DFT results

r2SCAN+rVV10 with independent particles and HSE06's gap, at long wavelengths gives CaCN2 (R-3m) a static birefringence Δn (IPA) of 0.558 and an index of refraction n(λ → ∞) at the independent-particle level of 1.84.
r2SCAN predicts that MoO8V2 (Pmn2_1) has a ΔH_f of -2.28 eV atom⁻¹.
PBE gives BLiTh (P-62m) a ΔH_f of 0.06 eV atom⁻¹.
r2SCAN gives SrAg2Tl (Fm-3m) a magnetization M of 0.00 Bohr magnetons per atom.